[PBEsol] AlB2 (space group P6/mmm, #191), Co_{Al}, 1-in-18 replacement (remark: doubtful): mean density of states in a window of roughly ±0.4 eV centred on E_F = 0.139 states/eV per atom, cell spin magnetic moment = 1.831 μ_B
[r²SCAN] GaAlNAs (space group Cm, #8), V_{Al}⁰ (next to 3 N), 36-atom supercell: mean density of states in a window of roughly ±0.4 eV centred on E_F = 0.188 states/eV per atom
[PBEsol] Sc4CN (space group P2/m, #10), C_{N}⁰, 24-atom supercell: mean density of states in a window of roughly ±0.4 eV centred on E_F = 0.816 states/eV per atom
[PBEsol] Y2Ni4CuAs3 (space group P-4m2, #115), V_{Ni}⁰ (site 1 of 3), 30-atom supercell: mean density of states in a window of roughly ±0.4 eV centred on E_F = 0.549 states/eV per atom
[HSE12] YTa15Se8 (space group I4mm): mean density of states in a window of roughly ±0.4 eV centred on E_F = 0.373 states/eV per atom
[PBEsol] Ti6NO (space group R-3, #148), C_{O}, 1-in-4 replacement: mean density of states in a window of roughly ±0.4 eV centred on E_F = 0.764 states/eV per atom
[HSE06] IrRh (space group R-3m, #166), V_{Rh}⁰, 32-atom supercell: mean density of states in a window of roughly ±0.4 eV centred on E_F = 0.802 states/eV per atom
[LDA] 1T-HfTe2 (space group P-3m1, #164): mean density of states in a window of roughly ±0.4 eV centred on E_F = 0.258 states/eV per atom